Simulation summary

Compound; Symmetry; Functional; Remark; A_FS (sum of spin-up and spin-down) [Å⁻²]; Fermi velocity averaged over the Fermi surface [×10⁵ m/s]; g(E_F), electronic density of states per atom at the Fermi level [states/(eV atom)]
L21 Zn2AuAg; -; r2SCAN + spin-orbit coupling; not checked against measurements; 35.2; 14.6; 0.233
Rh2Si; Pnma; r2SCAN + spin-orbit coupling; not checked against measurements; 20.5; 2.65; 0.773
Pd2Ta; Immm; r2SCAN meta-GGA; not checked against measurements; 32.0; 6.02; 0.577
Ni4YB; P6/mmm; HSE06 hybrid DFT; "not checked against measurements; this method has a lower state, which isn't used"; 17.6; 6.12; 0.231
MoTaN; P4/nmm; RPBE; "not checked against measurements; the lattice has imaginary phonons at 295 K in one or more functionals"; 23.0; 7.90; 0.245
α-Ti; P6_3/mmc; r2SCAN + spin-orbit coupling; "not checked against measurements; the lattice has imaginary phonons at 295 K in one or more functionals"; 25.6; 3.73; 0.793
Be2Ta3; P4/mbm; r2SCAN + spin-orbit coupling; not checked against measurements; 31.6; 4.15; 0.735
Pb; Fm-3m; HSE06 hybrid DFT; "not checked against measurements; the lattice has imaginary phonons at 295 K in one or more functionals"; 37.6; 16.1; 0.461
beta-ZrSi; -; LAK; not checked against measurements; 13.1; 6.47; 0.239
delta-Al3Pd2; -; r2SCAN meta-GGA; not checked against measurements; 21.0; 10.4; 0.219
NiSi2; Fm-3m; TASK; not checked against measurements; 19.8; 8.52; 0.237
L12 Ir3Ta; -; RPBE; not checked against measurements; 22.5; 7.40; 0.317
half-Heusler MgNiSb; F-43m; LAK; not checked against measurements; 29.1; 7.47; 0.467
InHfCu2; Fm-3m; DFT (PBEsol); not checked against measurements; 24.8; 7.56; 0.320
CsCl-type CuPd; -; r2SCAN meta-GGA; not checked against measurements; 31.2; 7.25; 0.616
L10 ZnPt; P4/mmm; r2SCAN meta-GGA; not checked against measurements; 28.6; 12.7; 0.209